Calculated properties

When cubic TaYNiSrO6 in F-43m, #216 is calculated with SCAN+rVV10, the energy of formation is -2.96 eV/atom.